Calculated properties

one-shot HSE06 on r2SCAN+rVV10 orbitals and geometries predicts that a freestanding (010)-oriented HfO2 thin film 6 cation layers thick, cut from the ferroelectric orthorhombic Pca2_1 phase (polar c axis, 1×2 supercell, clean surfaces) (remark: not checked against measurements; the k-mesh can miss a band edge) has an ionisation energy (mean of both faces) of 8.18 eV, an electron affinity referenced to the mean vacuum level of the two surfaces of 2.69 eV and a theoretical E_gap (counting any surface states) of 5.5 eV.
rev-vdW-DF2 gives CHCHCHCHC/RhAl(110) with mixed Al/Rh termination (remark: this method missed its lab check) a formation energy relative to CH4(g) and H2(g) of 6.36 eV.
r2SCAN-D4//ωB97X-D3(BJ) predicts that the gas-phase electron–WCl3Br2 collision process yielding the WCl2Br2⁺ fragment ion, a neutral Cl atom and 2 free electrons (remark: not checked against measurements) has a thermodynamic threshold (T = 0 K) of 10.65 eV.
PBEsol at r2SCAN's lattice gives C on Si's site next to N on O's site in α-quartz SiO2 [P3221] (charge -1, C1 symmetry, local vibrational mode: the highest of 4, shared by the defect's C and N) (remark: its lab check passed, but had no case like this; the structure may be metastable in r2SCAN) a harmonic frequency ω of 1429 cm-1.
HSE06 on r2SCAN geometries gives an H atom (neighbours Zn at 1.71 Å (which has 4 O), Zn at 1.75 Å (3 O); nearest O at 2.42 and 2.52 Å) at interstitial H (charge 0; as H on metal; nearest metals Zn at 1.7 Å, Zn at 1.7 Å, Zn at 2.4 Å, Ga at 3.0 Å and Ga at 3.3 Å) in amorphous gallium-zinc oxide (1:5 Ga:Zn) (remark: a learned potential made the glass; this form is never the stable one in HSE06) an isotropic hyperfine coupling a_iso(¹H) of 690 MHz, a principal hyperfine parameter A_ii of ¹H (smallest in magnitude) of 687 MHz, an A_mid(¹H) (hyperfine principal value of intermediate magnitude) of 689 MHz and a principal value of A(¹H) with the largest magnitude of 693 MHz.
r2SCAN with HSE06 band edges + a hydrogenic model with r2SCAN's band mass gives Al on Zn's site in ZnInGaO4 [R3m] (in the growth that favours it most, with chemical potentials relative to the elements of -3.89 eV for Al and -0.21 eV for Zn) (remark: not checked against measurements) an E_form at the VBM (q = 0) of 0.26 eV.
CCSD(T)//ωB97X-D3(BJ) gives gas-phase dissociative attachment (e + Y(SiH3)3 → SiH3 + Y(SiH3)2⁻) (remark: not checked against measurements) a thermodynamic threshold (T = 0 K) of 0.80 eV.
ωB97M-V//ωB97X-D3(BJ) predicts that the gas-phase dissociation Mo(NH2)2 → Mo(NH2) + NH2 (remark: not checked against measurements; a structure keeps a stray imaginary mode) has a ΔE_diss(0 K) of 3.60 eV.